## ZnCdSe2O6 (P2_1/c, no. 14)
GGA-PBEsol results
average distance from Cd to its 6 nearest neighbors: 2.336 Å
average distance from Zn to its 6 nearest neighbors: 2.133 Å

## CdZnO2 (Pm, no. 6)
GGA-PBE results
average distance from Cd to its 6 nearest neighbors: 2.364 Å

## SrHfCd4Sb4 (P2/m, no. 10)
GGA-PBEsol results
average distance from Cd to its 6 nearest neighbors: 3.018 Å

## Ca3CdC4O12 (P-1, no. 2)
r²SCAN results
average distance from Cd to its 6 nearest neighbors: 2.322 Å